First-principles data

GaZr2(PO4)3 (R-3c), (10-14) facet, outermost layer ZrO2, subsurface O; DFT (r2SCAN); γ_surf 0.80 J m-2
ordered Mg0.8Zn0.2Se (R3m), Li-for-Mg substitution, at (0, 0, 0.2), Wyckoff 3a; r2SCAN+rVV10 with HSE06 band edges (remark: further charges may be stable); (0/−) defect level above the top of the valence band 0.80 eV; (0/−) defect level below the bottom of the conduction band 2.25 eV
4H-SiC (P63mc), complex formed by a vacant Si site and a B-for-C substitution; hybrid DFT (HSE06) (remark: B_C–v_Si(0) can rearrange into a lower defect; B_C–v_Si can rearrange into a lower defect; v_Si can rearrange into a lower defect); E_bind (neutral pair from neutral constituents, energy released on pairing) 1.91 eV
ordered ZnTe0.75Se0.25 (P-43m), vacant Se site, growth conditions giving the lowest defect formation energy; r2SCAN+rVV10 with HSE06 band edges; defect formation enthalpy with the Fermi energy at midgap 2.32 eV
AuOF (R-3), F on the O site; DD-RSH-CAM; (+/0) defect level above the top of the valence band 3.34 eV; (+/0) defect level below the bottom of the conduction band 1.87 eV; (0/−) defect level above the top of the valence band 4.94 eV; (0/−) defect level below the bottom of the conduction band 0.26 eV
Li2SrGeS4 (I-42m), (110) facet, outermost layer half a layer of Li, subsurface S; DFT (r2SCAN); γ_surf 0.57 J m-2
ordered Sr2.5Ca0.5AlO4F (Fmm2), vacant Al site; r2SCAN with HSE06 band edges; number of unpaired electrons (q = +3) 2; number of unpaired electrons (q = +2) 1; number of unpaired electrons (q = +1) 0.00; number of unpaired electrons (q = 0) 1; number of unpaired electrons (q = -1) 0.00; number of unpaired electrons (q = -2) 1
loellingite FeAs2, (010) facet, outermost layer As, subsurface Fe; DFT (r2SCAN); γ_surf 1.41 J m-2
ordered Hf0.5Ti0.5O2 (Cmmm), (110) facet, outermost layer O, subsurface Ti, from the bulk band edges; DFT (r2SCAN); ionisation energy 7.75 eV
Ca2InRhO6 (P21/c), (001) facet, outermost layer O, subsurface Ca2O, from the bulk band edges; hybrid DFT (HSE06); electron affinity 3.66 eV
SmBr3 (Cmcm), (010) facet, outermost layer Br, subsurface 2 Br; r2SCAN+rVV10 (remark: 4f levels left out); work of cleavage 16.2 meV/Å^2; scalar surface stress ½ Tr f (positive if tensile) 0.1 N/m
YNiCu4 (P-6m2), (10-11) facet, outermost layer half a layer of Cu, subsurface Cu and Ni; DFT (r2SCAN); E_vac − E_F 4.31 eV